Q: What does HSE06 on r2SCAN geometries give for a Zn atom (bonded to 4 O at 1.98 to 2.19 Å) in a-InZnO (In:Zn = 1:5) (quenched, defect-free, sample ID 3) (remark: such values missed their lab check; a learned potential made the glass)?
A: The electric quadrupole interaction constant C_Q(⁶⁷Zn) is -18.0 MHz.

Task: estimate the TASK on r2SCAN+rVV10 geometries result for W-substituted 2H-MoSe2 (P63/mmc, 4.17% of Mo replaced, N_W = 6.7×10²⁰ cm⁻³) (layered bulk, neutral dopants in a periodic supercell, undoped r2SCAN+rVV10 lattice parameters, without SOC) (remark: not checked against measurements).
Answer: energy of the conduction-band valley on the K→H line at 0.25 of its length relative to the CB minimum, undoped host 0.032 eV, variation with doping of E_c − E_CBM for the valley at 0.25 of the way from K to H 0.004 eV, valence-band maximum minus the K valence-valley energy, undoped host 0.330 eV and change upon doping in how far the K valence valley lies below the VBM -0.004 eV

Task: estimate the HSE06-D3(BJ)//r2SCAN+rVV10 result for the ligand transfer F* + AlH(CH3)2 → H* + AlF(CH3)2, which hands H to a top Ga atom (originally bonded to 5 F) on fivefold-coordinated site on GaF3(01-12) (surface unit cell of 2.01 nm²) (remark: r2SCAN+rVV10 missed its lab check on barriers; a barrierless path may exist; a higher saddle may lie on the way; a lower path may exist; the saddle covers only a later part of the step; the saddle may be that of another motion).
Answer: energy barrier from the adsorbed state 0.16 eV, transition-state energy relative to the separated reactants -2.57 eV and overall barrier including desorption (largest rise from any state to a later one) 2.29 eV

Task: estimate the binary-encounter-Bethe (BEB) theory on G0W0 levels//ωB97X-D3(BJ) result for gaseous Co(CO)2(NO)(NCMe) (name: (acetonitrile)dicarbonyl(nitrosyl)cobalt) (remark: not checked against measurements; spin-contaminated).
Answer: electron-impact ionisation rate coefficient for Maxwellian electrons at kT = 2 eV 8.5e-16 m³/s, electron-impact ionisation rate coefficient for Maxwellian electrons at kT = 3 eV 4.8e-15 m³/s, electron-impact ionisation rate coefficient for Maxwellian electrons at kT = 5 eV 2.5e-14 m³/s and electron-impact ionisation rate coefficient for Maxwellian electrons at kT = 10 eV 1.3e-13 m³/s

Q: What does DFT (r2SCAN) give for a Zn atom (bonded to 4 O; 2.24 Å from the defect) at an O vacancy holding one H (charge -1; as H on metal; the missing O was bonded to 2 In and 2 Zn; nearest metals Zn at 1.7 Å, In at 1.9 Å, Zn at 2.2 Å, In at 2.4 Å and Zn at 3.3 Å) in amorphous In-Ga-Zn oxide (In:Ga:Zn = 3:1:1) (remark: such values missed their lab check; a learned potential made the glass; it may ionize in a larger cell; metals trap two of the electrons, and in HSE06 such forms are almost never as stable as charge +1)?
A: The electric quadrupole interaction constant C_Q(⁶⁷Zn) is 27.6 MHz and the electric-field-gradient (EFG) asymmetry η is 0.64.

Task: estimate the r2SCAN-D4/SMD//B3LYP-D4 with no outer waters result for the aqueous conversion of [Cu(C8H4O4)(H2O)5] (octahedral, doublet, ligand bound by 1 carboxyl O) to [Cu(C8H4O4)(H2O)2] (square planar, doublet, ligand bound by 2 carboxyl O) (balanced by liquid water; ligand, in any protonation state: phthalate) (remark: not checked against measurements).
Answer: standard-state Gibbs free energy change (25 °C) -3.9 kJ/mol

Task: estimate the DFT (r2SCAN) result for the Al-W pair (Al on Cu's site and W on Cu's site) in Cu [Fm-3m] (108-site supercell, 2.66 Å apart, on lattice sites 2.53 Å apart, sharing 4 host neighbours).
Answer: change in relaxation volume upon pair formation 0.4 Å^3, greatest distance moved by a host atom 0.07 Å, net Bader charge of aluminum 1.78 e, closest Al-Cu contact 2.48 Å, distance of the aluminum atom from its nominal lattice position 0.08 Å and net Bader charge of tungsten 0.21 e

Q: What does DFT (PBEsol) give for hydrogen diffusion along the CSL heterointerface of Rh(111) and Ta-terminated TaN(0001) in the WC structure (near-coincidence 16:13 cell, rotated through 13.9°, TaN layer under 1.5% and 1.5% in-plane strain) (remark: the same calculation in r2SCAN missed its lab check; an idealized interface)?
A: The segregation energy relative to the most stable site in bulk Rh (negative = favourable) is -0.33 eV.

Q: What does HSE06 on r2SCAN geometries give for an O atom (bonded to 4 In; 2.77 Å from the defect) at interstitial H (charge -1; as a hydroxyl; nearest metals In at 2.5 Å, In at 2.7 Å, In at 2.8 Å, In at 3.2 Å and In at 3.3 Å) in amorphous In-Ga-Zn oxide (In:Ga:Zn = 4:1:1) (remark: such values missed their lab check; a learned potential made the glass; metals trap two of the electrons, and in HSE06 such forms are almost never as stable as charge +1; includes a lasting rearrangement of the glass)?
A: The C_Q(¹⁷O) is 3.34 MHz.

Q: What does HSE06 on r2SCAN geometries give for a Ga atom (neighbours O at 1.87, 1.88 and 1.91 Å; H at 1.55 Å; nearest metal Ga at 3.17 Å; 1.56 Å from the defect) at an O vacancy holding one H (charge +1; as H on metal; the missing O was bonded to 2 In and 2 Ga; nearest metals Ga at 1.8 Å, Ga at 2.6 Å, In at 2.7 Å, Ga at 3.5 Å and Ga at 3.5 Å) in a-InGaO (In:Ga = 2:1) (remark: such values missed their lab check; a learned potential made the glass; includes a lasting rearrangement of the glass)?
A: The nuclear quadrupole coupling constant C_Q of ⁷¹Ga is -24.7 MHz and the electric-field-gradient (EFG) asymmetry η is 0.71.

Task: estimate the DFT (r2SCAN) result for zirconium replacing vanadium in AlV2C [P6_3/mmc, no. 194] (remark: not checked against measurements).
Answer: Zr impurity formation energy, referenced to bulk Zr and bulk V 0.60 eV

Task: estimate the HSE06-D3(BJ)//r2SCAN+rVV10 with a ωB97M-V cluster correction result for the etch step (*Ge)(*GeH)2Ge• + CCl4(g) → (*Ge)(*GeH)2GeCl + CCl3(g) (the dangling bond taking Cl from CCl4) on H-terminated Ge(110) (one H per surface Ge atom) (1.36 nm² supercell) (remark: not checked against measurements).
Answer: E_ads = E(surface + reactant) − E(surface) − E(reactant) -0.32 eV, E(separated products) − E(separated reactants) -0.88 eV, adsorbed product complex energy with respect to the isolated reactants -1.17 eV and desorption energy E_des of the volatile product 0.29 eV

Task: estimate the transition-state theory on r2SCAN+rVV10 result for one Ne atom in ZrSiO4 (amorphous) (at one cell's bottleneck, in a ring of 5 Zr, 4 Si and 9 O atoms, centred 2.06 Å from the nearest atom of the undisturbed glass, closest contact Ne to O 2.34 Å) (remark: not checked against measurements; a learned potential made the glass; uncertain by an order of magnitude or more; a real film may be far more permeable).
Answer: log₁₀[P/(mol m⁻¹ s⁻¹ Pa⁻¹)] (that cell, dilute gas, 25 °C) -27.3, log₁₀[P/(mol m⁻¹ s⁻¹ Pa⁻¹)] (that cell, dilute gas, 200 °C) -22.3, log₁₀[P/(mol m⁻¹ s⁻¹ Pa⁻¹)] (that cell, dilute gas, 400 °C) -19.8 and log₁₀[P/(mol m⁻¹ s⁻¹ Pa⁻¹)] (that cell, dilute gas, 900 °C) -17.2

Task: estimate the DFT (r2SCAN) result for Ni_i in amorphous WO3 (charge state +2, averaged over the lowest-energy site in each cell) (remark: this method missed its lab check; a learned potential made the glass).
Answer: first-neighbour distance of the Ni atom 1.92 Å

Q: What does r2SCAN molecular dynamics give for one impact of a neutral 25 eV Br atom on bare monoclinic HfO2(-111) (incident along the normal, aimed at a point 0.1 Å from the highest Hf atom, on a line that passes 1.69 Å from O at the top and 0.10 Å from Hf 0.9 Å below the top, slab at 0 K, at the moment of the greatest force on the projectile) (remark: one trajectory, not a mean)?
A: The F_net on the projectile is 68.8 eV/Å, the separation between the projectile and its nearest Hf neighbour is 1.66 Å and the projectile position along the inward surface normal, with the highest host atom as zero is -0.66 Å.

Q: What does HSE06 ΔSCF give for an In atom (bonded to 5 O at 2.09 to 2.17 Å; 2.3 Å from the defect's centre; 1.8 Å into the amorphous In3GaZn2O8 from the interface) at an O vacancy (charge +2; 0.4 Å into the amorphous HfO2 from the interface) in a stack of amorphous HfO2 film on amorphous In3GaZn2O8 (remark: atoms' shifts narrowly missed their lab check; one small model of the interface; includes a wider rearrangement of the stack; atoms move off their sites)?
A: The In 3d core-electron binding energy shift (ΔCEBE), zeroed at the interior average of the amorphous In3GaZn2O8 film without the defect is 0.49 eV.